DFT results

* Sc3S2 [R-3c]: hybrid DFT (HSE06) density of states within about 0.2 eV of the Fermi energy 0.548 states/eV per atom
* Nb2V2CN3 [P3m1], (11-20) surface, 4.3-Å-thick slab: r2SCAN+D3(BJ) density of states within about 0.2 eV of the Fermi energy 0.717 states/eV per atom
* SrCa3Rh [P-1], (001) surface, 14.1-Å-thick slab: hybrid DFT (HSE06) density of states within about 0.2 eV of the Fermi energy 0.538 states/eV per atom
* MgY2Ag, (110) thin film, t ≈ 10 Å, outermost Ag atoms replaced with Cd: hybrid DFT (HSE06) density of states within about 0.2 eV of the Fermi energy 0.669 states/eV per atom
* NbIr2Cu [I4/mmm], (100) surface, 5.9-Å-thick slab: DFT (r2SCAN) density of states within about 0.2 eV of the Fermi energy 0.918 states/eV per atom
* Sr2PdZn [R3m]: DFT-LDA density of states within about 0.2 eV of the Fermi energy 0.543 states/eV per atom
* Ti3VC2N2 [C2/m], (010) surface, 7.5-Å-thick slab: DFT (r2SCAN) (remark: doubtful: the average over energy may be far from the value at the Fermi level itself, and can even change the other way) density of states within about 0.2 eV of the Fermi energy 0.464 states/eV per atom
* TaRu3Si2 [P4/mmm], (101) surface, 11.1-Å-thick slab: EV93 density of states within about 0.2 eV of the Fermi energy 0.506 states/eV per atom